{"compound": "amorphous SiO2 with 4.1 OH/nm²", "system": "reaction MoF6 → MoF5* + F* at a full inhibitor layer of ethanol (bound by EtOH + OH* → C2H5O* + H2O; 3.4 per nm²), simulation cell cross-section 1.45 nm²", "method": "HSE06-D3(BJ)//r2SCAN+rVV10", "remark": "not checked against measurements; one patch of a glass that a learned potential made; the slab has a lower form", "ΔETS (vs. separated reactants) [eV]": 0.48, "energy barrier with respect to the adsorbed state [eV]": 0.89, "E(adsorbed products) − E(separated reactants) [eV]": -0.04}